Relaxed structures from a DFT study of N on P's site at the P core of the 30° Shockley partial in InP (F-43m)

They can include metastable forms and reference structures, such as a clean host or a free molecule. Learned potentials proposed many of the starting structures, and made any amorphous part.

The defect in the dipole's cell (In288NP287), relaxed in r2SCAN:
576
Lattice="22.3452 -20.4671 0.9988 21.172 20.4671 -0.9253 0 0 16.707" pbc="T T T"
P 13.008 9.789 -0.405
In 27.55 7.226 -0.257
P 27.524 9.786 -0.258
In 15.436 10.631 -0.274
In 29.919 10.669 -0.342
P 17.87 6.341 -0.226
P 25.142 6.375 -0.196
In 20.29 7.201 -0.191
P 20.276 9.763 -0.206
In 22.69 10.618 -0.203
P 15.469 13.193 -0.248
P 22.7 13.178 -0.162
In 17.893 14.043 -0.171
In 25.106 14.032 -0.198
In 25.212 3.818 -0.136
P 17.969 16.601 -0.076
P 25.142 16.59 -0.114
In 20.393 17.47 -0.055
In 15.539 0.322 0.047
In 22.921 0.412 0.023
In 27.996 -2.982 0.235
N 13.48 -0.46 0.15
In 13.538 -2.7 0.28
P 30.532 -7.234 0.393
P 32.976 -3.741 0.369
In 11.206 -6.503 0.482
In 32.95 -6.322 0.485
P 11.296 -3.972 0.492
P 8.764 -7.25 0.62
In 6.361 -3.008 0.739
In 35.418 -2.925 0.85
P 6.452 -0.443 0.864
In 4.105 0.464 0.992
P 42.971 -0.438 1.101
In 40.574 0.428 1.168
P 4.425 3.002 1.245
P 35.621 -0.392 1.281
In 6.877 3.83 1.301
P 6.93 6.385 1.421
In 35.925 3.89 1.518
P 10.041 -0.645 1.641
P 35.967 6.443 1.557
In 9.372 7.19 1.619
P 11.928 2.845 1.681
P 33.52 3.129 1.688
In 31.144 7.293 1.7
P 31.131 9.842 1.729
In 11.797 10.671 1.666
In 14.299 3.828 1.843
P 14.244 6.38 1.764
P 28.76 6.388 1.825
P 16.654 9.78 1.823
In 26.311 10.625 1.837
In 12.396 0.302 1.938
In 28.822 3.826 1.886
P 21.515 6.368 1.903
In 16.669 7.222 1.85
In 23.929 7.217 1.891
P 23.902 9.775 1.882
In 19.074 10.629 1.88
P 19.094 13.189 1.92
P 26.309 13.182 1.874
In 21.509 14.044 1.935
P 31.261 -0.454 1.977
P 19.161 2.967 1.952
P 26.421 2.968 1.956
In 21.578 3.812 1.966
P 21.573 16.603 2.029
In 23.985 17.468 1.999
P 16.849 -0.437 2.141
P 24.161 -0.444 2.107
In 19.269 0.418 2.101
In 26.565 0.413 2.07
P 19.533 -17.478 2.298
In 21.942 -16.619 2.251
P 22.008 -14.06 2.336
In 24.424 -13.212 2.342
In 21.993 -6.392 2.34
P 14.666 -3.768 2.35
P 21.923 -3.838 2.263
In 17.082 -2.981 2.304
In 24.337 -2.994 2.27
In 33.506 0.661 2.332
In 17.197 -13.183 2.397
P 24.446 -10.653 2.373
P 17.196 -10.626 2.424
In 19.608 -9.79 2.375
In 26.868 -9.809 2.418
P 26.857 -7.25 2.386
P 19.58 -7.234 2.357
In 14.729 -6.341 2.419
P 29.232 -3.842 2.357
In 31.652 -2.951 2.394
In 29.28 -6.4 2.462
In 9.974 -3.107 2.476
P 31.733 -10.698 2.563
In 12.373 -9.802 2.563
P 12.354 -7.248 2.607
P 34.165 -7.22 2.601
In 7.537 -6.434 2.715
In 36.599 -6.398 2.828
P 7.57 -3.883 2.778
In 7.868 0.428 2.808
P 36.661 -3.838 2.92
In 39.108 -3.005 3.018
P 2.998 -0.439 3.094
P 39.374 -0.456 3.238
In 0.604 0.435 3.158
In 36.981 0.377 3.351
P 8.154 2.926 3.374
P 37.099 2.963 3.57
In 10.629 3.664 3.721
P 10.601 6.263 3.717
In 34.771 7.276 3.661
In 32.376 3.988 3.803
P 32.342 6.519 3.792
In 13.002 7.207 3.836
P 13.007 9.781 3.773
In 29.923 10.659 3.831
In 27.551 7.234 3.915
P 27.522 9.791 3.917
In 15.432 10.634 3.902
P 15.457 13.198 3.929
P 15.525 2.967 3.971
P 30.032 2.968 3.962
In 17.947 3.818 4.031
In 25.207 3.817 4.035
P 17.887 6.374 3.953
P 25.146 6.375 3.976
In 20.306 7.221 3.987
P 20.287 9.78 3.97
In 22.701 10.632 3.974
P 22.718 13.193 4.012
In 17.882 14.042 4.01
In 25.127 14.051 3.977
In 30.117 0.387 4.104
P 22.802 2.967 4.061
P 17.948 16.601 4.113
P 25.198 16.613 4.06
In 20.369 17.466 4.125
P 27.725 -0.454 4.195
P 20.535 -0.436 4.18
In 15.663 0.42 4.243
In 22.94 0.414 4.176
P 23.141 -17.473 4.336
In 25.563 -16.615 4.34
In 20.709 -2.985 4.341
P 13.234 -0.439 4.299
In 18.318 -16.623 4.395
P 25.634 -14.057 4.434
In 20.796 -13.207 4.429
P 23.206 -7.243 4.436
In 18.369 -6.392 4.446
P 18.308 -3.838 4.377
P 25.56 -3.848 4.378
In 27.981 -2.997 4.419
P 18.387 -14.058 4.472
In 28.059 -13.213 4.501
P 28.094 -10.651 4.518
P 20.811 -10.647 4.462
In 15.991 -9.772 4.516
In 23.226 -9.801 4.457
P 15.955 -7.213 4.494
In 25.627 -6.404 4.463
P 32.99 -3.73 4.544
In 13.489 -2.98 4.471
P 13.598 -10.645 4.617
In 30.525 -9.805 4.631
P 30.536 -7.23 4.57
In 11.113 -6.35 4.675
In 32.954 -6.314 4.66
P 11.067 -3.761 4.691
P 8.733 -7.255 4.796
In 6.441 -2.998 4.907
In 35.458 -2.968 5.021
P 6.757 -0.44 4.994
In 4.309 0.426 5.135
In 33.591 0.654 5.131
P 42.893 -0.44 5.287
In 40.5 0.433 5.37
P 4.459 2.98 5.411
P 35.84 -0.468 5.484
In 6.899 3.812 5.462
P 6.942 6.373 5.582
In 35.951 3.899 5.676
P 35.974 6.449 5.738
In 9.381 7.18 5.776
In 11.798 10.67 5.84
P 11.852 2.879 5.928
P 33.563 3.106 5.861
P 14.233 6.359 5.947
In 31.135 7.295 5.899
P 31.125 9.839 5.911
In 14.282 3.795 6.035
In 28.808 3.827 6.028
P 28.752 6.388 5.998
In 16.659 7.218 6.028
P 16.65 9.779 5.998
In 26.309 10.619 6.015
P 19.188 2.975 6.129
P 26.41 2.967 6.128
In 21.599 3.821 6.145
P 21.525 6.375 6.08
In 23.937 7.219 6.066
P 23.901 9.775 6.059
In 19.073 10.628 6.055
P 19.096 13.187 6.091
P 26.299 13.174 6.058
In 21.511 14.045 6.106
P 31.464 -0.382 6.18
P 21.578 16.604 6.193
In 23.988 17.478 6.157
P 16.965 -0.436 6.287
P 24.126 -0.446 6.291
In 19.358 0.425 6.267
In 26.522 0.411 6.266
In 21.928 -16.614 6.429
P 21.916 -3.837 6.445
In 24.33 -2.995 6.45
P 19.516 -17.474 6.475
P 22.001 -14.055 6.513
In 24.417 -13.201 6.52
P 24.446 -10.642 6.549
P 19.574 -7.234 6.54
In 21.987 -6.392 6.519
P 14.708 -3.854 6.533
P 29.258 -3.82 6.531
In 17.1 -2.988 6.457
In 12.115 0.394 6.532
In 17.202 -13.177 6.571
P 17.193 -10.619 6.602
In 19.606 -9.79 6.555
In 26.87 -9.8 6.598
P 26.865 -7.239 6.564
In 14.755 -6.408 6.603
In 29.292 -6.384 6.638
In 31.68 -2.907 6.57
P 31.737 -10.707 6.732
In 12.371 -9.824 6.701
P 12.358 -7.276 6.697
P 34.163 -7.222 6.777
In 7.526 -6.452 6.905
In 9.929 -3.102 6.916
In 36.597 -6.402 7.018
P 7.531 -3.905 6.998
P 36.649 -3.844 7.128
In 39.089 -2.991 7.207
P 3.015 -0.427 7.188
In 7.692 0.441 7.233
In 0.618 0.437 7.277
P 39.317 -0.438 7.46
In 36.922 0.456 7.605
P 8.099 2.96 7.582
P 9.945 -0.629 7.742
P 37.1 3.013 7.76
In 34.757 7.282 7.84
In 10.569 3.732 7.948
P 10.583 6.31 7.91
P 13.008 9.787 7.95
In 32.36 3.901 7.953
P 32.349 6.456 7.96
In 13.001 7.214 8.014
In 29.906 10.64 8.011
P 15.557 2.976 8.147
P 29.993 2.998 8.128
P 17.895 6.389 8.128
In 27.547 7.215 8.097
P 20.284 9.783 8.148
P 27.511 9.772 8.096
In 15.436 10.632 8.08
P 15.469 13.194 8.106
In 30.166 0.449 8.21
P 22.807 2.966 8.245
In 17.969 3.837 8.2
In 25.214 3.815 8.218
P 25.14 6.371 8.158
In 20.313 7.228 8.163
In 22.698 10.628 8.151
P 22.699 13.185 8.191
In 17.893 14.044 8.183
In 25.105 14.034 8.155
P 25.133 16.59 8.24
P 27.768 -0.437 8.342
P 17.969 16.603 8.277
In 20.392 17.472 8.299
P 20.529 -0.432 8.394
In 15.854 0.443 8.391
In 22.934 0.412 8.377
P 23.146 -17.473 8.501
In 25.57 -16.616 8.498
In 20.699 -2.984 8.524
P 13.515 -0.477 8.497
In 18.329 -16.608 8.582
P 25.638 -14.058 8.599
In 20.798 -13.202 8.61
P 20.813 -10.642 8.641
In 23.229 -9.796 8.636
P 23.209 -7.238 8.613
In 18.36 -6.389 8.629
In 25.63 -6.395 8.638
P 18.293 -3.833 8.56
P 25.569 -3.838 8.552
In 13.545 -3.033 8.644
In 27.992 -2.982 8.588
P 18.387 -14.045 8.654
In 28.069 -13.227 8.667
P 28.096 -10.661 8.691
In 15.981 -9.79 8.705
P 15.951 -7.234 8.7
P 30.533 -7.24 8.745
P 32.976 -3.743 8.723
P 13.571 -10.628 8.799
In 30.526 -9.818 8.804
In 11.175 -6.57 8.836
In 32.951 -6.324 8.838
P 11.226 -4.055 8.847
P 8.736 -7.285 8.973
In 6.349 -3.008 9.092
In 35.418 -2.926 9.203
P 6.401 -0.445 9.228
In 4.068 0.468 9.349
P 42.97 -0.437 9.455
In 40.573 0.429 9.521
P 35.622 -0.393 9.634
P 4.416 3.002 9.601
In 6.87 3.829 9.663
P 6.928 6.385 9.777
In 35.925 3.89 9.872
P 35.966 6.443 9.913
P 9.984 -0.642 9.988
P 33.52 3.129 10.043
In 9.37 7.186 9.98
In 11.798 10.67 10.02
P 11.902 2.912 10.084
P 14.246 6.381 10.121
In 31.142 7.284 10.056
P 31.127 9.831 10.083
In 14.309 3.824 10.206
In 28.82 3.822 10.242
P 28.758 6.383 10.181
In 16.669 7.229 10.207
In 23.935 7.221 10.247
P 16.655 9.787 10.179
P 23.903 9.778 10.236
In 19.075 10.634 10.236
In 26.311 10.624 10.192
P 26.305 13.18 10.228
P 31.259 -0.454 10.33
P 19.18 2.975 10.31
P 26.42 2.966 10.312
In 21.592 3.821 10.323
P 21.523 6.376 10.258
P 19.094 13.192 10.275
In 21.509 14.046 10.29
In 26.561 0.411 10.428
P 21.571 16.604 10.384
In 23.982 17.469 10.356
P 16.944 -0.428 10.539
P 24.155 -0.442 10.472
In 12.247 0.406 10.533
In 19.343 0.426 10.49
P 19.532 -17.476 10.65
In 21.94 -16.617 10.603
P 21.921 -3.834 10.62
In 24.336 -2.993 10.626
P 22.007 -14.059 10.688
In 24.424 -13.211 10.694
P 24.445 -10.651 10.724
In 19.605 -9.789 10.732
P 19.576 -7.233 10.717
P 26.855 -7.249 10.738
In 21.989 -6.39 10.696
P 29.23 -3.843 10.709
In 17.101 -2.98 10.652
In 31.65 -2.951 10.746
In 33.506 0.661 10.684
In 17.194 -13.178 10.756
P 17.191 -10.62 10.791
In 26.867 -9.809 10.77
In 14.749 -6.401 10.803
In 29.28 -6.401 10.812
P 14.708 -3.846 10.756
In 9.965 -3.107 10.83
P 31.734 -10.701 10.919
In 12.371 -9.819 10.919
P 12.355 -7.269 10.961
P 34.165 -7.221 10.955
In 7.532 -6.438 11.069
P 7.562 -3.887 11.129
In 36.6 -6.399 11.183
In 7.834 0.426 11.158
P 36.661 -3.839 11.274
In 39.109 -3.006 11.373
P 2.987 -0.438 11.46
In 0.596 0.436 11.518
P 39.376 -0.456 11.592
In 36.983 0.377 11.704
P 8.149 2.923 11.735
P 37.1 2.963 11.924
In 34.772 7.277 12.019
In 10.618 3.682 12.136
P 10.594 6.277 12.095
P 32.343 6.519 12.149
P 13.007 9.781 12.128
In 32.377 3.988 12.159
In 13.001 7.206 12.192
In 29.924 10.657 12.183
P 15.523 2.966 12.331
P 30.032 2.968 12.317
P 17.886 6.373 12.306
P 25.146 6.375 12.333
In 20.305 7.221 12.341
In 27.552 7.233 12.27
P 20.287 9.779 12.324
P 27.522 9.79 12.272
In 15.432 10.634 12.259
In 22.701 10.632 12.329
P 15.457 13.198 12.285
In 25.128 14.051 12.332
P 22.802 2.967 12.421
In 17.945 3.816 12.38
In 25.208 3.817 12.393
P 22.718 13.193 12.367
In 17.882 14.042 12.366
P 25.199 16.613 12.414
In 30.117 0.387 12.459
P 17.948 16.6 12.468
In 20.37 17.466 12.482
P 27.726 -0.454 12.551
P 20.539 -0.434 12.589
In 15.668 0.419 12.593
In 22.944 0.414 12.554
P 23.136 -17.473 12.69
In 18.318 -16.623 12.749
In 25.557 -16.613 12.695
P 18.311 -3.835 12.737
P 25.56 -3.848 12.733
In 20.713 -2.984 12.704
P 18.387 -14.058 12.827
P 25.632 -14.056 12.788
In 20.797 -13.207 12.783
P 20.811 -10.646 12.817
In 23.227 -9.801 12.811
P 23.206 -7.243 12.79
In 18.369 -6.389 12.808
In 25.627 -6.404 12.816
In 13.488 -2.981 12.823
In 27.982 -2.998 12.773
P 13.239 -0.437 12.788
In 28.057 -13.211 12.855
P 28.093 -10.649 12.87
In 15.99 -9.766 12.892
P 15.954 -7.206 12.901
P 30.535 -7.228 12.921
P 32.99 -3.73 12.896
P 13.598 -10.644 12.979
In 30.523 -9.802 12.983
In 11.112 -6.354 13.019
In 32.954 -6.314 13.013
P 11.067 -3.764 13.037
P 8.733 -7.256 13.148
In 6.443 -2.998 13.26
In 35.458 -2.968 13.374
P 6.762 -0.44 13.358
In 4.313 0.426 13.494
In 33.592 0.654 13.484
P 42.893 -0.441 13.649
In 40.501 0.431 13.727
P 35.841 -0.469 13.837
P 4.455 2.982 13.765
In 6.894 3.815 13.815
P 6.938 6.377 13.938
In 35.952 3.899 14.03
P 35.976 6.45 14.094
In 9.372 7.198 14.141
P 33.564 3.106 14.215
In 11.797 10.673 14.194
P 11.876 2.784 14.315
P 14.229 6.351 14.3
In 31.138 7.304 14.255
P 31.129 9.85 14.266
In 14.255 3.787 14.392
In 28.81 3.832 14.384
P 21.518 6.368 14.434
P 28.755 6.393 14.353
In 16.654 7.208 14.384
In 23.931 7.215 14.421
P 16.649 9.77 14.353
P 23.901 9.773 14.413
In 19.07 10.622 14.411
In 26.31 10.619 14.37
P 19.097 13.182 14.447
P 26.303 13.175 14.412
P 31.467 -0.382 14.533
P 19.169 2.967 14.484
P 26.413 2.968 14.484
In 21.585 3.812 14.501
In 21.511 14.043 14.461
P 21.581 16.602 14.548
In 23.992 17.476 14.512
In 26.528 0.413 14.625
P 16.877 -0.433 14.694
P 24.135 -0.448 14.658
In 19.292 0.419 14.654
P 19.516 -17.476 14.829
In 21.927 -16.615 14.784
P 21.919 -3.839 14.805
In 17.092 -2.978 14.804
In 24.333 -2.997 14.807
P 22.002 -14.057 14.867
In 17.204 -13.178 14.928
In 24.417 -13.201 14.874
P 24.447 -10.643 14.902
In 19.61 -9.788 14.912
P 19.578 -7.233 14.898
P 26.867 -7.238 14.916
In 21.991 -6.394 14.875
P 14.677 -3.764 14.936
P 29.259 -3.819 14.884
In 31.681 -2.907 14.923
P 17.198 -10.622 14.967
In 26.871 -9.799 14.951
In 29.293 -6.382 14.99
In 14.733 -6.339 14.991
P 31.733 -10.693 15.09
In 12.374 -9.808 15.058
P 12.357 -7.255 15.052
P 34.162 -7.219 15.131
In 12.274 0.296 15.127
In 7.532 -6.45 15.259
P 7.539 -3.903 15.35
In 9.938 -3.107 15.269
In 36.596 -6.401 15.372
P 36.649 -3.843 15.481
P 3.027 -0.428 15.549
In 39.088 -2.991 15.562
In 0.626 0.435 15.636
In 7.744 0.457 15.574
P 39.315 -0.439 15.816
P 8.116 2.974 15.928
In 36.921 0.456 15.959
P 9.997 -0.636 16.114
P 37.101 3.012 16.114
In 34.759 7.289 16.194
In 10.598 3.731 16.283
In 32.363 3.905 16.306
P 10.586 6.31 16.259
P 32.351 6.461 16.314
In 13 7.217 16.363
P 15.488 2.896 16.498
P 29.996 3.001 16.481
In 30.172 0.452 16.563
P 22.803 2.965 16.598
In 17.913 3.774 16.553
P 20.513 -0.437 16.748
P 27.777 -0.437 16.696
P 23.147 -17.475 16.856
In 18.331 -16.613 16.936
In 25.57 -16.617 16.854
P 18.282 -3.825 16.914
P 25.575 -3.84 16.907
In 20.691 -2.989 16.878
P 18.391 -14.051 17.006
P 25.637 -14.059 16.954
In 20.8 -13.204 16.964
In 28.066 -13.225 17.022
P 28.094 -10.659 17.046
P 20.818 -10.645 16.994
In 23.233 -9.798 16.99
P 23.214 -7.241 16.966
In 18.361 -6.38 16.982
In 25.634 -6.397 16.992
In 15.978 -9.775 17.058
P 15.948 -7.214 17.054
P 13.572 -10.619 17.153
In 30.522 -9.809 17.16
